Simulation summary

Q: What does r²SCAN give for SrCd2O3 [P-3m1]?
A: The ΔEf is -1.8 eV/atom.

Q: What does r²SCAN give for alpha-germanium telluride (-2.4% biaxial strain in the (10-10) plane, other dimensions held)?
A: The mean distance to the closest neighbouring atom is 2.789 Å, the smallest first-neighbour distance of germanium is 2.789 Å and the maximum first-shell bond length around germanium is 3.226 Å.

Q: What does HSE give for InGaAl2P4 [Amm2]?
A: The computed lowest direct bandgap is 2.204 eV.

Q: What does GGA-PBEsol give for BaCaF2Br2 [P4mm]?
A: The ΔEf is -3.1 eV/atom.

Q: What does DD-PBE0 give for CsRb2BiF6 [R3]?
A: The computed Eg is 8.7 eV.

Task: estimate the HLE17 result for Rb2HgGeSe4 [I-4].
Answer: direction-averaged hole mass mh (harmonic mean) 1.157 m_e

Q: What does GGA-PBEsol give for Ta5Pt [Cmmm]?
A: The minimum optical phonon frequency ω_min at the Γ point (imaginary modes negative) is 84.22 1/cm.

Q: What does MACE-MPA-0 (machine-learned potential) give for Ni2Cu3 [C2/m]?
A: The ΔEf is 0.0 eV/atom.